Simulation summary

Task: estimate the r2SCAN result for hexagonal Al1 Ce1 Pd1 (P-62m) (remark: the magnetic order is undecided).
Answer: site magnetic moment (max.) 0.91 μB, magnetization 0.19 T and abs((N_↑ − N_↓)/(N_↑ + N_↓)) at EF 47 %
In the lab, it shows an ordered moment of 1.6 μB (for Ce, neutron diffraction).

Q: What does HSE06 give for monoclinic Bi4 S9 Sb2 (C2/c)?
A: The computed band gap is 1.92 eV.

Q: What does r2SCAN+rVV10 give for orthorhombic Al1 C2 Nb4 (Cmcm)?
A: The mass per unit volume is 7.18 g/cc, the energy relative to competing phases is 47 meV/atom, the cohesive energy is 7.17 eV atom⁻¹ and the density of states at the Fermi level is 0.41 per eV per atom.

Q: What does r2SCAN give for Pt in dilute solid solution in monoclinic C2 N3 Ti8 (C2/m)?
A: The solution energy of Pt on the Ti site is 0.97 eV, the heat of solution of platinum on the titanium sublattice at the solubility limit is 3.04 eV and the misfit volume of substitutional platinum on the titanium sublattice is 1.0 Å^3.

Q: What does r2SCAN give for orthorhombic Ge1 Pd1 S1 (Pca21)?
A: The E_form is -0.49 eV atom⁻¹.

Task: estimate the r2SCAN+rVV10 result for Y5AsTe4 (R-3m).
Answer: E_form -1.63 eV atom⁻¹

Task: estimate the r2SCAN result for a tetragonal Ge2 Ho2 Mg1(100) slab (P4/mbm) (remark: on (100), nearest to Mg).
Answer: r2SCAN CO2* dissociation barrier 0.22 eV and dissociative chemisorption energy of CO2 with fragments on neighbouring sites at the r²SCAN level -3.12 eV

Q: What does r2SCAN+rVV10 give for monoclinic Ge1 Sc5 Te5 (C2/m)?
A: The E_form is -1.35 eV atom⁻¹.

Task: estimate the r2SCAN+rVV10 result for a monoclinic As1 O4 Sb1(001) slab (P21/m).
Answer: ionization energy 6.74 eV

Q: What does r2SCAN give for a rhombohedral Gd2 Ni7(10-14) slab (R-3m)?
A: The surface energy σ is 1.91 J m-2.

Q: What does r2SCAN give for the (0001) surface of MoPd3Pt3 (P63/m) (remark: on (0001), S next to Mo, H to Pt)?
A: The r2SCAN H2S* dissociation barrier is 0.08 eV.

Task: estimate the r2SCAN result for trigonal Cu1 Ir2 Sc3 (P-3m1).
Answer: average surface energy γ_avg of the Wulff particle 1.71 J m-2, degree of flatness of the equilibrium particle shape 1.024, elongation of the Wulff polyhedron 1, sphericity of the Wulff shape 0.96 and energy of formation for a particle 5 nanometres in size -0.653 eV atom⁻¹

Q: What does r2SCAN+rVV10 give for wurtzstannite copper zinc tin sulphide?
A: The rigidity modulus is 31 GPa and the E-modulus is 83 GPa.

Q: What does r2SCAN give for an orthorhombic Al3 Ni5(221) slab (Cmmm) (ISPIN = 1)?
A: The surface energy σ is 1.95 J m-2.

Q: What does r2SCAN give for BeZnGe2As4 (I-4)?
A: The atomic volume is 21.2 A^3/atom.

Task: estimate the HSE06 result for rhombohedral WO3 (tungstic oxide) (R3c).
Answer: computed band gap 3.74 eV
In the lab, WO3 (P21/c) shows a band gap of 2.7 eV (indirect).

Task: estimate the a search for surface states (r2SCAN+rVV10) result for rhombohedral Ho1 Te2 Tl1 (R-3m) (remark: a narrow gap among heavy atoms, without spin-orbit coupling; 4f levels left out).
Answer: surface band gap (semilocal DFT) 0.74 eV

Task: estimate the r2SCAN+rVV10 result for Ca3PdSb2 (Pnma).
Answer: rigidity modulus 28 GPa and E-modulus 70 GPa

Q: What does the study of doping limits (r2SCAN, against HSE06's band edges) give for monoclinic Cd1 Cu2 S3 Se1 Sn1 (Cm)?
A: The n-type Fermi-level limit below EC is 0.15 eV and the p-type doping limit above the VBM is 0.24 eV.

Q: What does PBEsol give for TlPd2Se3 (P-3m1)?
A: The atomic volume is 21.9 A^3/atom.

Task: estimate the r2SCAN result for a monoclinic Ca1 La2 O6 Ti1(010) slab (P21/c).
Answer: surface energy σ 0.98 J m-2

Q: What does r2SCAN give for Sc12ZrAl3 (P-6m2)?
A: The mass per unit volume is 3.28 g/cc, the energy relative to competing phases is 45 meV/atom, the cohesive energy is 4.23 eV atom⁻¹ and the density of states at the Fermi level is 0.96 per eV per atom.

Q: What does r2SCAN give for trigonal Hf5 N6 Ti1 (P-3m1)?
A: The mass per unit volume is 12.44 g/cc, the energy relative to competing phases is 134 meV/atom, the cohesive energy is 7.27 eV atom⁻¹ and the density of states at the Fermi level is 0.25 per eV per atom.

Task: estimate the r2SCAN result for orthorhombic Ca2 Ce1 O4 (Pbam).
Answer: CBM effective mass 24.12 m_0